Formula  Symmetry  Theory  Stiffness coefficient c46 [GPa]
Ni1 O8 V3 Zn2  C2  r2SCAN+U  16.4